DFT results

[PBEsol] Ag₈Sb(100) surface (space group I4/mmm, #139), 17.4 Å thick film: average DOS within approximately ±0.2 eV of the Fermi level = 0.320 states/eV per atom
[HSE12] TaRu₂Ge, film with its surfaces parallel to the (100) planes, ≈8-Å-thick layer with the outermost Ru substituted by Os, indices in the ordered crystal's lattice basis: average DOS within approximately ±0.2 eV of the Fermi level = 0.426 states/eV per atom
[r²SCAN] LaY₃Sn₄ (space group Cm, #8): average nearest-neighbor distance around La (CN = 7) = 3.293 Å, average nearest-neighbor distance around Y (CN = 7) = 3.267 Å
[PBEsol+DMFT] Pt₂Sn₃ (space group P6₃/mmc, #194), vanadium on the tin site (6-fold site), 16.7% V substitution: largest persistent d-electron local moment in the paramagnet = 2.217 μB, max. d-shell μ_inst = 2.765 μB
[AM05] FeCo₂S₄ (space group I4₁/amd, #141), V_S× center, relative to the pure elements, supercell of 28 atoms (remark: doubtful: it includes the strain energy of another functional's geometry): E_form = 3.39 eV
[HSE06] SrMgZn2Ge2 (space group P-3m1), (11-20) surface, 10.7 Å film: WF = 3.61 eV
[SOGGA] IrCoCu₂Al₆ (space group P3m1, #156), Mn_Ir center, 1 out of 4: average DOS within approximately ±0.4 eV of the Fermi level = 0.380 states/eV per atom
[PET-OMat-S (machine-learned potential)] MgGeAs2 (space group I-42d), Mo substituting for Ge, 1 in 8: substitutional energy = 1.54 eV
[HSE06] Mn₂Fe₅Al(100) surface (space group I4/mmm, #139), 9.7 Å thick film: calculated band gap E_g = 0.00 eV
[PBEsol] ordered Zr₆IrTe₁.₅Se₀.₅ (space group P6̄, #174): formation energy = -0.78 eV atom⁻¹
[r²SCAN] Bi₃AsSe₃(010) surface (space group P2₁/m, #11), 4.2 Å thick film: mean nearest-neighbour distance = 2.717 Å, film thickness measured between the outermost atomic centers = 2.429 Å, shortest nearest-neighbor distance = 2.657 Å
[PET-OMAD-S (machine-learned potential)] Ba5Se3STe (space group Cm): modulus of rigidity (Hill average) = 20.38 GPa, isotropic Young's modulus in the Voigt–Reuss–Hill (VRH) scheme = 51.76 GPa, maximum phonon frequency at Γ (simulation cell) = 175.1 cm⁻¹, mixing energy relative to Ba₅Se₄Te and Ba₅S₄Te in the I4/m structure = 2.171 meV/atom, Poisson's ratio ν_H in the Hill approximation = 0.270, polycrystalline longitudinal sound velocity = 3.593 km/s
[PET-OMat-S (machine-learned potential)] Ni₇PtSi₄ (space group I4̄2m, #121): modulus of rigidity (Hill average) = 48.00 GPa, isotropic Young's modulus in the Voigt–Reuss–Hill (VRH) scheme = 131.3 GPa, maximum phonon frequency at Γ (simulation cell) = 431.2 cm⁻¹, Poisson's ratio ν_H in the Hill approximation = 0.368, polycrystalline longitudinal sound velocity = 5.459 km/s, v_t (polycrystal) = 2.496 km/s
[PBEsol] YAl (space group Pm-3m), (110) surface, 12.6 Å film: average DOS within approximately ±0.2 eV of the Fermi level = 0.522 states/eV per atom
[r²SCAN] MgPd₅Al₄(110) surface (space group P4/mmm, #123), 8.6 Å thick film: WF = 4.63 eV
[r²SCAN] LaZr₁₅Si₈ (space group Imm2, #44): average DOS within approximately ±0.4 eV of the Fermi level = 0.609 states/eV per atom